Calculated properties

PBEsol gives the (100) tetragonal MgBeZn₂O₄ surface (I4̄2m) (11.0 Å thin film) an E_surf of 2.7 J m-2.
PBEsol gives the (110) orthorhombic BaScAuS₃ surface (Cmcm) (3.8 Å thin film) an E_surf of 0.7 J m-2.
AM05 predicts that the (10-10) surface of Zr6SnBi2 (P-62m) (6.7 Å film) (remark: doubtful: it includes the strain energy of another functional's geometry) has an E_surf of 1.5 J m-2.
EAM (force field) predicts that the (101̄1) hcp Ru surface (6.1 Å thin film) has an E_surf of 3.0 J m-2.
TM predicts that the (110) cubic CuAuSn surface (F4̄3m) (8.6 Å thin film) (remark: doubtful: it includes the strain energy of another functional's geometry) has an E_surf of 1.1 J m-2.
HSE12s predicts that the (112̄0) trigonal CsYSnCl₆ surface (P312) (14.3 Å thin film) (remark: doubtful: it includes the strain energy of another functional's geometry) has an E_surf of 0.2 J m-2.
TM gives the (100) surface of NiAl2 (Immm) (6.2 Å film) (remark: doubtful: it includes the strain energy of another functional's geometry) an E_surf of 2.0 J m-2.
PET-OMAD-S (machine-learned potential) predicts that the (100) surface of YNiGe3 (Cmmm) (8.1 Å film) has an E_surf of 1.2 J m-2.
r2SCAN predicts that the (010) orthorhombic TiV₂WN₂ surface (Imm2) (6.3 Å thin film) has an E_surf of 2.1 J m-2.
PET-OMat-S (machine-learned potential) gives the (100) tetragonal ZrV₂B₂ surface (I4/mmm) (6.8 Å thin film) an E_surf of 2.9 J m-2.
optB86b-vdW predicts that the (100) surface of Li2HgSiSe4 (I-42m) (14.3 Å film) (remark: doubtful: it includes the strain energy of another functional's geometry) has an E_surf of 0.6 J m-2.
r²SCAN+D3(BJ) predicts that the (100) monoclinic CaSc₂Zn₉ surface (C2/m) (8.5 Å thin film) has an E_surf of 1.6 J m-2.
HISS+SOC predicts that the (110) cubic Nb₃Rh surface (Fm3̄m) (6.8 Å thin film) (remark: doubtful: it includes the strain energy of another functional's geometry) has an E_surf of 2.7 J m-2.
HSE06 predicts that the (001) ε-Au₃In surface (15.4 Å thin film) (remark: doubtful: it includes the strain energy of another functional's geometry) has an E_surf of 0.6 J m-2.
OFR2 predicts that the (110) tetragonal VIr₂Zn surface (P4/mmm) (9.9 Å thin film) (remark: doubtful: it includes the strain energy of another functional's geometry) has an E_surf of 2.6 J m-2.
PBEsol gives the (100) orthorhombic HfNiSi₃ surface (Cmmm) (3.9 Å thin film) an E_surf of 1.7 J m-2.